formula & space group & system & method & remark & result \\
\hline
the gas-phase ion-pair formation e⁻ + SiBr → Si⁺ + Br⁻ + e⁻ & - & - & PBE0-D3(BJ)//ωB97X-D3(BJ) & not checked against measurements & thermochemical threshold at 0 K 8.74 eV \\
the aqueous cleavage of the Hf-O bond of Hf(OH)3-OHf(OH)3 (a cluster model of HfO2) by Cl⁻ & - & 3 further explicit waters, etchant at 1 mol/L, a path on which the metal first binds the new group & r2SCAN-D4/SMD//B3LYP-D4 & this method missed its lab check; includes the metal's uptake of water; the metal may hold too few waters; forms with a further bridge, which can be much lower, were left out & Gibbs free energy of association of the separated reactants into the reactant complex at 25 °C -80.4 kJ/mol; G(TS1) − G(separated reactants) for Hf–Cl formation at 25 °C -55.3 kJ/mol; ΔG(separated reactants → intermediate) at 25 °C, with the bond still intact and a new ligand other than water on the metal -98.4 kJ/mol; ΔG$_{TS2}$ relative to the free reactants (Hf-O breaking, T = 25 °C) -40.8 kJ/mol; Gibbs energy ΔG of the post-reactive complex relative to the reactants at infinite separation (25 °C) -48.8 kJ/mol \\
bare α-Al2O3(0001) & - & Si atom (in H5Si2; bonded to 3 H and Si) of reacted Si2H6 (split into H5Si2 (on O) and H (on Al)), coverage 0.73 per nm² & HSE06 ΔSCF on r2SCAN+rVV10 geometries & its lab check passed, but had no case like this; other products may be lower & Si 2p3/2 XPS peak position on a binding-energy scale zeroed at the adsorbate-free surface's vacuum level and calibrated with one measured line 106.32 eV \\
Ga-As bond breaking by OH⁻(aq) in GaAs modeled as a Ga(OH)$_{2}$(H$_{2}$O)-AsH$_{2}$ cluster & - & 4 further explicit waters, etchant at 1 mol/L, hydrolysis & r2SCAN-D4/SMD//B3LYP-D4 & this method missed its lab check; the change with temperature is unreliable; rough, as its top isn't a saddle; the metal has fewer neighbors than in many solids, so may react far more easily than its film; the metal may hold too few waters; ωB97M-V's barriers on metals are below measured ones & per-bond log10 TST rate (rate in s⁻¹) for 1 M etchant at T = 80 °C 1.0 \\
low-density amorphous structure of InGaZnO$_{4}$ at 5.53 grams per cubic centimetre & - & H on metal at interstitial H (charge -1) & r2SCAN & such values missed their lab check, which had only other elements; a learned potential made the glass; some sites include a lasting rearrangement of the glass; most sites probably have a lower form & magnitude of the ²H NQCC C_Q, 31-site average 0.057 MHz; min. absolute ²H QCC (C_Q, 31 sites) 0.028 MHz; largest ²H NMR quadrupolar coupling magnitude C_Q in a set of 31 sites 0.086 MHz; ²H C_Q magnitude std. dev. (1σ, 31 sites) 0.016 MHz; size of the quadrupole coupling C_Q of ²H (mean over the 3 sites where it's bonded to 1 Ga) 0.082 MHz; size of the quadrupole coupling C_Q of ²H (mean over the 3 sites where it's bonded to 1 Ga and 1 Zn) 0.069 MHz \\
bare platinum(111) & - & reaction Ru(tmm)(CO)3 → Ru(tmm)(CO)2* + CO* (Ru(tmm)(CO)3 = tricarbonyl(trimethylenemethane)ruthenium) at a full inhibitor layer of (dimethylamino)trimethylsilane (bound by SiMe3(NMe2) → SiC5H14N* + ½ H2; 1.8 per nm²), 1.67 nm² cell & rev-vdW-DF2//r2SCAN+rVV10 & not checked against measurements; the inhibitors move aside, over an unknown barrier; the top may be a constrained point on the way into the layer & transition-state energy referenced to the reactants at infinite separation 0.61 eV; TS energy on the inhibited surface relative to that on the uninhibited surface, each at its best site 3.61 eV \\
gaseous GaH2(NH3) & - & name: amminedihydridogallium & ωB97X-D3(BJ) & - & centre-to-ligand Ga–H distance 1.593 Å; Ga–N interatomic distance 2.188 Å; H-Ga-H bond angle 119 degrees; hydrogen–gallium–nitrogen angle 97 degrees \\
a free-standing (112) film of 6 cation layers cut from anatase (I41/amd) TiO2 & - & at +2% biaxial strain, bare & r2SCAN+rVV10 & not checked against measurements & out-of-plane distance between metal-ion layers 1 and 2, numbered from each free surface and averaged over the two 2.225 Å; out-of-plane distance between metal-ion layers 2 and 3, numbered from each free surface and averaged over the two 2.271 Å; out-of-plane distance between metal-ion layers 3 and 4, numbered from each free surface and averaged over the two 2.265 Å \\
adsorbate-free (111) surface of CoSi$_{2}$ with Si/Co/Si as its top three atomic layers & - & C atom (in C2CoNO3; bonded to O and Co; one of 2 alike) of reacted Co(CO)3(NO) (split into C2CoNO3 (on Co and Si) and CO (on Co)), coverage 0.91 per nm² & PBEsol ΔSCF on r2SCAN+rVV10 geometries & not checked against measurements; other products may be lower & carbon 1s binding energy plus the work function of the adsorbate-free surface, relative to the 1s binding energy of carbon bonded to oxygen and cobalt in Co(CO)$_{3}$(NO) vapor -2.25 eV \\
the reaction AlHF2* → AlHF* + F* on Al-terminated Al3Ta(110) & - & - & optB88-vdW//rev-vdW-DF2 & this method puts whole depositions too far uphill & reaction energy for separately adsorbed reactants and products 0.76 eV \\
amorphous In-Ga oxide (In:Ga = 1:2) & - & O vacancy (charge +1; the missing O was bonded to 2 In and 2 Ga; nearest metals Ga at 1.8 Å, In at 2.1 Å, In at 2.2 Å, Ga at 2.5 Å and Ga at 3.8 Å) & HSE06 & not checked against measurements; a learned potential made the glass & E$_{q}$ − ½(E_(q−1) + E_(q+1)) (> 0: charge state q never stable) 1.63 eV \\
Si(100)-(2×1), with one H on each dimer atom versus amorphous SiO2 with 4.1 OH per nm² & - & initial uptake of tetrakis(ethylmethylamido)hafnium with no inhibitor, precursor at 10 Pa & transition-state theory on optB88-vdW//r2SCAN+rVV10 (no better than guessing on published processes) & r2SCAN+rVV10 missed its lab check on sticking probabilities; first steps on ideal surfaces, not a film's selectivity; one patch of a glass that a learned potential made; the slab has a lower form; this approach missed its lab check on selectivity; uptake on SiO2 may be too high & log10(uptake rate on H-terminated Si / uptake rate on SiO$_{2}$) at 150 °C -4.4; log10(uptake rate on H-terminated Si / uptake rate on SiO$_{2}$) at 250 °C -5.2; log10(uptake rate on H-terminated Si / uptake rate on SiO$_{2}$) at 350 °C -5.7 \\
bare tungsten(110) & - & reaction Hf(NMe2)4 → Hf(NMe2)3* + NMe2* (Hf(NMe2)4 = tetrakis(dimethylamido)hafnium) at a full inhibitor layer of trimethoxy(propyl)silane (bound by Si(nPr)(OMe)3 → SiC5H13O2* + CH2O* + ½ H2; 2.0 per nm²), 1.48 nm² cell & r2SCAN+rVV10 & the inhibitors move aside, over an unknown barrier & Bader charge on the reacting W atom in the transition state 0.43 e; Bader charge on the reacting Hf atom in the transition state 2.45 e; Bader charge on the reacting N atom in the transition state -1.19 e \\
osmium & P6$_{3}$/mmc, No. 194 & free-standing [0001] nanowire (d = 0.73 nm), 13 atoms per repeat & PBEsol on rescaled r2SCAN geometries & this method missed its lab check on elements' work functions & work function 4.78 eV \\
M-phase (P21/c) ZrO$_{2}$ ($\bar{1}$11) film with 6 layers of metal ions and vacuum on both sides & - & bare, doped with 2 Y for Zr and 1 O vacancy per 44 Å² cell, dopants in the outermost cation layer & PBEsol on r2SCAN+rVV10 geometries & not checked against measurements & doping reaction energy (reactant: bixbyite Y$_{2}$O$_{3}$, by-product: monoclinic ZrO$_{2}$) -0.288 eV per Y; vacuum-level step change ΔΔE_vac (doped minus undoped, dopant side minus opposite side) -1.01 eV \\
surface reaction CH$_{3}$N(CH$_{3}$)CHC_ads → N(CH$_{3}$)$_{2}$_ads + CHC_ads at the Al/Ni-terminated (110) surface of NiAl & - & - & RPBE//rev-vdW-DF2 & - & forward activation barrier from the adsorbed reactant 1.11 eV \\
amorphous SiO$_{2}$ surface with OH at an areal density of 4.1 nm⁻² & - & C atom (in a molecule with no bond to the surface; bonded to H, 2 C and Ru; C-C 1.43 to 1.52 Å, C-Ru 2.18 Å; one of 4 alike) of intact adsorbed (benzene)(1,3-cyclohexadiene)ruthenium, coverage 0.69 per nm² & r2SCAN ΔSCF on r2SCAN+rVV10 geometries & not checked against measurements; one small patch, and a learned potential made the glass; the surface is metastable, as it has a lower form & core-level C 1s binding-energy shift (relative to C bonded to H, 2 C and Ru in gaseous Ru(C6H6)(chd), 1.43, 1.52 and 2.16 Å from its heavy neighbours) 0.14 eV; initial-state part of the C 1s shift (relative to C bonded to H, 2 C and Ru in gaseous Ru(C6H6)(chd), 1.43, 1.52 and 2.16 Å from its heavy neighbours) 0.72 eV; final-state (screening) part of the C 1s shift (relative to C bonded to H, 2 C and Ru in gaseous Ru(C6H6)(chd), 1.43, 1.52 and 2.16 Å from its heavy neighbours) -0.58 eV \\
decomposition of Si$_{2}$Cl$_{6}$* to SiCl$_{2}$SiCl$_{3}$* + Cl* over silicon-terminated tetragonal MoSi$_{2}$(112) with preadsorbed oxygen (9.7 atoms/nm²) & - & 1.24 nm² cell & harmonic transition-state theory on RPBE//rev-vdW-DF2 & the layer has a lower arrangement that the search missed; the surface itself rearranges; counts from the reactant's rearranged layer; the search may have missed a lower arrangement of the layer; may include a further rebuilding of the surface; the barrier may be too low, as DFT didn't follow the whole path & log10 of the reactive sticking probability at 300 °C, assuming no blocking by the layer -17.8 \\
CH$_{3}$CH$_{2}$OH* → CH$_{3}$CH$_{2}$O* + H* on Co(0001) & - & - & optB88-vdW//rev-vdW-DF2 & the same calculation in rev-vdW-DF2 missed its lab check & forward activation barrier from the adsorbed reactant 0.79 eV; transition-state energy relative to the gas-phase reactant 0.08 eV \\
an N dangling bond (backed by three Ga) near the interface of Si3N4 on the polar faces of GaN & - & 0.8 Å into the GaN from interface 2, the N face, (000-1), of GaN against Si3N4, total charge 0, reaction: N-H + H′2 → N-H′ + HH′ & r2SCAN & one path at one site in one model; an end point may not be fully relaxed; the path dips below its start; not checked against measurements & reaction energy (negative = exothermic) 0.00 eV \\
H-terminated Si(001)-2×1 (except at the reaction site) & - & reaction Ga(C2H5)2* → GaH(C2H5)* + C2H4(g) (β-hydride elimination; the group's β H atom goes to the Ga atom that bore the alkyl) at the two atoms of one dimer (Si-Ga(C2H5)2 and Si-H), 2.36 nm² cell & r2SCAN+rVV10 & - & zero-point correction to the reaction energy (to the separated products) -0.19 eV \\
clean (110) surface of molybdenum & - & intact adsorbed MeSH, coverage 0.89 per nm² & r2SCAN on r2SCAN+rVV10 geometries & at best metastable, as a reacted form is lower & work function (WF) of the surface with the adsorbed species 3.82 eV \\
a-HfO$_{2}$ slab with 6.7 surface OH per nm² & - & reaction O-H* + Hf(OtBu)4 → O-Hf(OtBu)3* + tBuOH (Hf(OtBu)4 = tetrakis(tert-butoxo)hafnium) at a full inhibitor layer of trimethoxy(propyl)silane (bound by Si(nPr)(OMe)3 + H* → SiC5H13O2* + CH4O; 2.5 per nm²), less one molecule per cell,, 1.19 nm² cell & optB88-vdW//r2SCAN+rVV10 & not checked against measurements; one patch of a glass that a learned potential made & energy change of reaction from isolated reactants to adsorbed products -0.88 eV; ΔE, separated reactants → separated products -0.23 eV \\
MgO & Fm-3m & K on Mg's site, charge -1, no free-carrier scattering, 1e20 defects/cm³, 300 K, relaxation-time approximation & r2SCAN + T-matrix and Boltzmann transport & this method missed its lab check on dopants that give free carriers; the defect's scattering is probably a little low & frequency at which the cumulative κ$_{L}$ reaches 50% of its total 5.6 THz; phonon MFP at 50% thermal conductivity accumulation 36 nm \\
gas-phase dissociative ionization e⁻ + GeHEt3 → GeEt3⁺ + H + 2 e⁻ & - & - & r2SCAN-D4//ωB97X-D3(BJ) & not checked against measurements & thermochemical threshold at 0 K 9.61 eV \\
O (interstitial) at the CSL interface between WSi$_{2}$(110) (tetragonal) and TaN(0001) (WC prototype, Ta-terminated) & - & one solute atom per 0.71 nm², matched at 4:9 surface cells, rotated by 0.2°, TaN strained by 3.1% and 2.3% & r2SCAN & this method missed its lab check; an idealized interface, with no sites tried inside the TaN; the host has moments that may be an artifact; the conductor would break within itself first & free-surface minus interface segregation energy per solute atom (Rice-Wang, negative = embrittling), with the solute on the WSi$_{2}$ fracture surface -0.45 eV; solute-induced change in the work of separation per unit area, with the solute left on the WSi$_{2}$ fracture surface -0.10 J/m² \\
gaseous W(CO)(PH3) & - & name: carbonyl(phosphine)tungsten & ωB97X-D3(BJ) & - & vibrational zero-point energy 0.979 eV; harmonic frequency of the softest vibrational mode 75 1/cm; highest vibrational frequency in the harmonic approximation 2440 1/cm \\
cubic STO & Pm$\bar{3}$m, No. 221 & titanium-site iron (Fe$_{\mathrm{Ti}}$) & r2SCAN with HSE06 band edges & a further charge may be stable; this method missed its lab check & maximum stable charge state 1 e; lowest value of q among the stable charge states -2 e \\
otherwise H-covered 4H-SiC(0001) & - & reaction SiCl3CH3(g) → SiCl2CH3* + Cl* (dissociative adsorption) at two neighbouring top atoms (bare Si and bare Si), 0.98 nm² cell & RPBE//r2SCAN+rVV10 & not checked against measurements; a structure isn't fully relaxed; its electronic state is in doubt & precursor-state adsorption energy before reaction (negative = bound) 0.17 eV \\
hydrogenated amorphous silicon carbonitride (SiCN:H) with 21% H (modelled as Si46N32C26H28) & - & one He atom, at one cell's bottleneck, in a ring of 9 Si, 4 C and 5 N atoms, centred 1.49 Å from the nearest atom of the undisturbed glass, closest contact He to H 1.72 Å & r2SCAN+rVV10 & not checked against measurements; the glass is a bond-switching model & overall permeation barrier along the optimal minimum-energy path (MEP) through the glass, referenced to the isolated gas species 0.63 eV; diffusion activation energy E$_{D}$ (maximum along the most favourable pathway through the glass, measured from the most stable site) 0.65 eV; ZPE correction to the permeation barrier 0.06 eV \\
F_O defect in a-In-Ga-Zn-O with a cation ratio of In:Ga:Zn = 1:1:2 & - & mean over sites & DD-PBE0 & a learned potential made the glass; not checked against measurements & ΔE for filling V_O with ½F$_{2}$ (q = 0 → +1, E$_{F}$ = E$_{CBM}$, negative if favorable) -3.70 eV; ΔE for filling V_O with ½F$_{2}$ (q = +2 → +1, E$_{F}$ = E$_{CBM}$, negative if favorable) -5.01 eV \\
thermal ALD cycle Ni(PF$_{3}$)$_{4}$ → purge → Si$_{2}$Cl$_{6}$ → purge → H$_{2}$ → purge for NiSi on the Ni/Si-terminated (111) surface of NiSi & - & doses: 10 Pa for 2 s then 100 Pa for 10 s then 100 Pa for 10 s, with 5 s purges & a mean-field microkinetic model on RPBE//rev-vdW-DF2 (worse than guessing on published processes) & this model missed its lab check; no growth of NiSi; that may be false, as this functional puts deposition too far uphill & net growth per cycle (GPC) of Ni at 400 °C 0.00 atoms/nm²; net growth per cycle (GPC) of Si at 400 °C 0.00 atoms/nm² \\